First-principles data

the gas-phase dissociative electron attachment e⁻ + W(NtBu)2 → W(NtBu) + NtBu⁻ | B2GP-PLYP-D3(BJ)//ωB97X-D3(BJ) (remark: not checked against measurements; spin-contaminated) | thermodynamic threshold (T = 0 K) 5.47 eV
amorphous SiO2 with a methylated surface, used as a model of SiOCH, having 2.8 Si-CH3 and 1.4 OH per square nanometer, reaction HCOOH → CH2O2(CH3)* (in which the surface's Si-C bond parts, with what it took from the surface in brackets), supercell area of 1.45 nm² | r2SCAN+rVV10 (remark: one patch of a glass that a learned potential made; the slab may have a lower form) | Bader charge of the reacting Si atom at the transition state 3.28 e | Bader charge of the reacting O atom at the transition state -1.39 e
bare TiN(100), MoO2Cl2 adsorbed on a full inhibitor layer of benzotriazole (bound by benzotriazole → C6H4N3* + ½ H2; 5.0 per nm²), 1.78 nm² cell | r2SCAN+rVV10 (remark: not checked against measurements; its electronic state is in doubt) | molecular adsorption energy, E(surface + molecule) − E(surface) − E(molecule) -0.48 eV
TiSi(210) surface reaction SiI2* → SiI* + I* (Si-terminated slab, cell edges b < c < a) | r2SCAN+rVV10//rev-vdW-DF2 (remark: not checked against measurements; a bond is so stretched that an adsorbate may be little more than its pieces) | reaction energy E_rxn, non-interacting separate adsorbates 0.14 eV
gaseous BBr2, name: boron dibromide | PBE0-D3(BJ)//ωB97X-D3(BJ) (remark: not checked against measurements) | vertical ionization energy 8.51 eV | EA_v 0.73 eV | adiabatic EA 1.45 eV | negative-ion vertical detachment energy 2.35 eV
gaseous GeH, name: germylidyne radical | CCSD(T)//ωB97X-D3(BJ) (remark: not checked against measurements) | vertical ionization energy 7.77 eV | adiabatic ionization energy 7.77 eV | EA_v 1.14 eV | adiabatic EA 1.16 eV | negative-ion vertical detachment energy 1.15 eV
2×1-reconstructed (100) face of germanium with each row consisting of identically oriented OH–Ge–Ge–H dimers, band of the Ge-H stretch of GeH bonded to three Ge (3 modes per cell) at the reacting site before the step O-H* + HfCl4 → O-HfCl3* + HCl, simulation cell of 1.3 nm² | PBEsol (remark: not checked against measurements; rough, from few k-points) | IIR per cell (in-plane, x + y) 110 km/mol
aqueous cleavage of the Hf-O bond of Hf(OH)3-OZr(OH)3 (a cluster model of doped or mixed HfO2) by H2O2 (keeping its O-O bond), extra explicit waters: 3, etchant: 1 M, path: new group binds to the metal first | LC-ωPBE-D3(BJ)/SMD//B3LYP-D4 (remark: this method missed its lab check; the metal has fewer neighbors than in many solids, so may react far more easily than its film; the metal may hold too few waters; ωB97M-V's barriers on metals are below measured ones; forms with a further bridge, which can be much lower, were left out) | Δ‡G at 25 °C (greatest increase from the reactants or any preceding local minimum) 56.1 kJ mol⁻¹ | log₁₀(k_TST/s⁻¹) per bond (25 °C, [etchant] = 1 M) 3.0